magnesium aluminum rhodium oxide MgAlRhO4 in Imma; a fit to the RPA's screening (on r²SCAN's bands); screening parameter μ: 1.45 Å⁻¹
barium lanthanum oxide Ba3La4O9 in R3, (0001)-oriented surface; r2SCAN meta-GGA (remark: may be polar); surface energy per unit area: 0.80 J/m^2
Li4ZnGa2 in R-3m; r2SCAN meta-GGA; ρ: 3.76 g cm⁻³; crystal binding energy relative to isolated atoms: 2.20 eV atom⁻¹; electronic density of states at the Fermi level N(EF): 0.178 per eV per atom
scandium aluminum oxide ScAlO3 in R3m, (01-15)-oriented surface; r2SCAN meta-GGA; surface energy per unit area: 1.19 J/m^2
Ho4In2O9 in Cmc21; HSE06 hybrid DFT (remark: 4f moments left out); magnetic moment per atom: 0.00 Bohr magnetons per atom
BaZn3GeN4 in Cm; HSE06 hybrid DFT; calculated VBM–CBM gap: 2.12 eV
lithium vanadium sulfide LiVS2 in P31m; r²SCAN+rVV10 (remark: the magnetic order is undecided); magnetic moment per atom: 0.17 Bohr magnetons per atom
Li-Pd-Ga compound LiPdGa in P-62m; r2SCAN meta-GGA; ρ: 7.20 g cm⁻³; crystal binding energy relative to isolated atoms: 3.36 eV atom⁻¹; electronic density of states at the Fermi level N(EF): 0.399 per eV per atom
calcium yttrium sulfide CaY2S3 in P-3m1; r2SCAN meta-GGA; magnetic moment per atom: 0.00 Bohr magnetons per atom
YHfONTe in P-3m1; r2SCAN meta-GGA; ρ: 8.03 g cm⁻³; energy relative to the most stable decomposition products: 105 meV/atom; crystal binding energy relative to isolated atoms: 6.45 eV atom⁻¹
Au in I-43d; r2SCAN meta-GGA; formation energy from the elements: 0.02 eV atom⁻¹
Mg4SbBr5 in I41/amd; r²SCAN+rVV10; ρ: 3.89 g cm⁻³; energy relative to the most stable decomposition products: 98 meV/atom; crystal binding energy relative to isolated atoms: 3.05 eV atom⁻¹